First-principles data

Formula & Symmetry & Case & Functional & Remark & Surface formation energy [J/m^2] \\
\hline
Cu5Zn2 & R-3m & (11-20) surface, 6.6 Å film & PBEsol & doubtful: it includes the strain energy of another functional's geometry & 2.13 \\
MnP-type platinum monogermanide (100) & - & film thickness 11.6 Å & PET-OMat-S (machine-learned potential) & - & 1.13 \\
TaMo (100) & Cmmm & film thickness 6.5 Å & PBE & - & 3.32 \\
In$_{5}$PAs$_{4}$ (100) & I$\bar{4}$ & film thickness 19.1 Å & PET-OMat-S (machine-learned potential) & - & 0.66 \\